{"compound": "ZrTi₂Ge", "space_group": "No. 63", "method": "r²SCAN+rVV10", "atomic volume [Å³/atom]": 17.9}